RPBE ΔSCF on r2SCAN+rVV10 geometries predicts that a C atom (in C2H5Ga; bonded to 2 H, C and Ga) of reacted GaEt3 (split into C2H5Ga (on Ru) and 2 × C2H5 (on Ru)) on adsorbate-free Ru (0001) facet (surface coverage 0.99 nm⁻²) (remark: its lab check passed, but had no case like this; other products may be lower) has a core-level C 1s binding energy (from the Fermi level, calibrated to one measured line) of 283.87 eV.
PBEsol ΔSCF on r2SCAN+rVV10 geometries predicts that a C atom (in C3H7Cl2Si; bonded to 2 H and 2 C) of reacted Si(nPr)Cl3 (split into C3H7Cl2Si (on Hf and O) and Cl (on Hf)) on HfO₂(1̄11) (monoclinic, hydroxylated, 2.3 terminal OH nm⁻² + 2.3 bridging OH nm⁻²) (surface coverage 0.76 nm⁻²) (remark: its lab check passed, but had no case like this; other products may be lower) has a core-level C 1s binding energy (from the vacuum level of the adsorbate-free surface, calibrated to one measured line) of 289.57 eV.
HSE06 ΔSCF on r2SCAN+rVV10 geometries gives a C atom (in CH2O2; bonded to H and 2 O, and to C of the surface) of reacted HCOOH (turned into C2H5O2 (with CH3 from the slab, on Si)) on amorphous SiO2 with 2.1 OSiMe3 and 2.1 OH per nm² (coverage 0.69 per nm²) (remark: its lab check passed, but had no case like this; one small patch, and a learned potential made the glass; the surface is metastable, as it has a lower form; other products may be lower) a core-level C 1s binding energy (from the vacuum level of the adsorbate-free surface, calibrated to one measured line) of 292.72 eV.